Calculated properties

Crystal  Symmetry  Case  Functional  Remark  E_vac − EF [eV]  measured
LiPt  P-6m2  (11-20) surface, 5.5 Å film  DFT (PBE)  -  4.0  -
TaNbP2  Pc  (010) surface, 14.1 Å film  DFT (PBEsol)  -  4.1  -
MnP-type NiSi(001)  -  8.4 Å film  DFT-LDA  -  4.5  NiSi (Pnma): work function 4.82 eV
LaIrGe3(100)  I4mm  4.5 Å film  DFT (PBE)  -  4.2  -
LiAg  R-3m  (10-10) surface, 5.9 Å film  DFT (PBEsol)  -  3.7  -
TiVCN(110)  P4/mmm  10.4 Å film  WC  -  3.8  -
bcc Fe  Im-3m  (001) surface, 7.1 Å film  DFT (PBEsol)  -  3.9  work function 4.68 eV (bcc, single crystal, (001) face)
CoCuAl2(110)  P4/mmm  6.1 Å film  DFT-LDA  doubtful  4.8  -
HfTiGe2Si2(100)  C2  8.8 Å film  PW91  -  4.1  -
ZrWN2(11-20)  P-6m2  7.3 Å film  DFT (PBE)  -  2.5  -
TiSnS4  P2/m  two-dimensional structure, 2 layers  DFT-LDA  doubtful  6.5  -
CuSnO2  P4mm  two-dimensional structure, 2 layers  PBE+D3(BJ)  doubtful  5.2  -
ThNiIn(10-10)  P-62m  12.5 Å film  r2SCAN meta-GGA  -  3.1  -
NiZnSn2  P-3m1  (10-10) surface, 11.0 Å film  DFT-LDA  -  4.5  -
ZrTiGeSi3(100)  C2  4.3 Å film  DFT (PBE)  -  3.8  -
Zr2NbN3(10-10)  P-3m1  8.3 Å film  optB88-vdW  -  4.0  -
ZrTi2N3(010)  Immm  4.4 Å film  DFT (PBEsol)  -  2.7  -
TiSnTaS6  R3  two-dimensional structure, 1 layer  r2SCAN+D3(BJ)  doubtful  5.7  -
TaNbC2(11-20)  P-6m2  7.6 Å film  DFT (PBEsol)  -  3.9  -
Hf4SeS3Te4  -  neutral antisite selenium on the tellurium sublattice (Se_Te) (site 1 of 2) in a sheet, 36-atom cell  r2SCAN meta-GGA  doubtful  4.7  -
RbMoRuAs2(100)  I-4m2  5.8 Å film  DFT (PBE)  -  3.6  -
Ni2SeTe  P4mm  two-dimensional structure, 2 layers  PBE+D3(BJ)  doubtful  4.9  -
HfMoAs4(010)  Cm  6.7 Å film  r2SCAN meta-GGA  -  4.5  -
TaNbCTe(100)  Imm2  8.0 Å film  DFT (PBE)  -  4.3  -
NaTl(110)  Pm-3m  8.1 Å film  PBE+D3(BJ)  -  3.2  -
CoNiSi4(101)  P4/mmm  12.3 Å film  DFT (PBE)  -  4.9  -
YCI  -  nitrogen at the carbon position (N_C) in a sheet, 25% N  DFT-LDA  doubtful  4.5  -
ZrTe2  P-3m1  two-dimensional structure, 1 layer  DFT-LDA  -  5.1  -
Cu3SbSe4(100)  I-42m  5.7 Å film  DFT (PBE)  -  5.0  -
FePtGa2(110)  P4/mmm  8.4 Å film  DFT (PBEsol)  doubtful  5.0  -
Zr2CN(110)  P4/mmm  9.2 Å film  r2SCAN+SOC  -  2.9  -
theta-TaN(11-20)  -  7.3 Å film  DFT (PBEsol)  -  4.5  TaN (phase not stated): work function 4.3 eV (film, approximate, gate metal)